DFT results

Q: What does r2SCAN give for ZrTiN2 in P-6m2 (superlattice period 1 + 1)?
A: The V/N is 10.8 Å^3/atom.

Q: What does PBEsol give for 2H-AgCoO2 in P63/mmc?
A: The ΔE_f is -0.85 eV/atom.

Task: estimate the PET-OMAD-S (machine-learned potential) result for Si6GeCSn4 in Pmn21 (superlattice period 2 + 2).
Answer: VRH shear modulus G 33.48 GPa and Young's modulus (Voigt–Reuss–Hill average) 86.46 GPa

Task: estimate the PBE result for a 2D sheet of WSSe (untwisted bilayer, S facing a hollow of the other layer).
Answer: calculated minimum direct band gap 1.080 eV

Q: What does vdW-DF-C09 give for a 2D sheet of CrPCl (two monolayers stacked with a 180° twist, phosphorus above chlorine)?
A: The total magnetic moment per atom is 0.67 Bohr magnetons per atom.

Q: What does PBEsol give for ZrSnSe2S2 in Cmmm (superlattice period 3 + 3)?
A: The V/N is 24.6 Å^3/atom.

Task: estimate the PBE+D3(BJ) result for a 2D sheet of CuI (2L, θ = 180°, I-over-hollow registry).
Answer: ionisation energy 4.67 eV

Task: estimate the r2SCAN result for SnSb in P6/mmm (4 + 4 superlattice).
Answer: average DOS within approximately ±0.4 eV of the Fermi level 0.509 states/eV per atom

Task: estimate the rVV10 result for Au2Bi2PNCl2 in R3m (superlattice period 2 + 2).
Answer: V/N 25.2 Å^3/atom

Q: What does PBEsol give for Cd4AsPCl2 in Pm (superlattice period 2 + 2)?
A: The density ρ is 4.646 g/cm3, the mean nearest-neighbor separation is 2.554 angstrom, the unit-cell parameter a is 6.804 angstrom, the cell parameter along the b axis is 4.331 angstrom, the c is 15.20 angstrom and the β angle of the conventional unit cell is 90.06 deg.

Task: estimate the PBE result for WGeSi in I4mm.
Answer: V/N 14.6 Å^3/atom

Task: estimate the PBE+D4 result for a 2D sheet of Bi2SSe2 (two monolayers stacked with a 180° twist, selenium above bismuth).
Answer: calculated energy band gap 0.59 eV

Q: What does LDA give for YBiO2Cl2 in Pmm2 (superlattice period 3 + 3)?
A: The density ρ is 6.545 g/cm3, the mean nearest-neighbor separation is 2.466 angstrom, the unit-cell parameter a is 3.794 angstrom, the cell parameter along the b axis is 11.49 angstrom, the c is 6.997 angstrom and the mean separation ⟨d⟩ between yttrium and its 4 closest neighbors is 2.236 angstrom.

Task: estimate the r2SCAN result for AlInGa2Sb4 in P2221 (2 + 2 superlattice).
Answer: ΔE_f 0.06 eV/atom

Q: What does Stillinger-Weber (force field) give for Cd4TeSSe2 in P3m1 (superlattice period 1 + 1)?
A: The Debye temperature Θ_D from the average sound velocity is 243.8 K.

Q: What does r2SCAN give for MgGeAsP in I212121 (superlattice period 1 + 1)?
A: The conduction-band effective mass is 0.40 m₀.